Computed values

With DFT-r2SCAN, we obtain for the (100) facet of fluorite-type PtGa2 (terminated by half a plane of Ga over Pt) a surface energy of 1.4 J/m².
With DFT-r2SCAN, we obtain for the (100) facet of half-Heusler TiIrSb [F-43m, no. 216] (terminated by half a plane of Ir over TiSb) a surface energy of 2.0 J/m².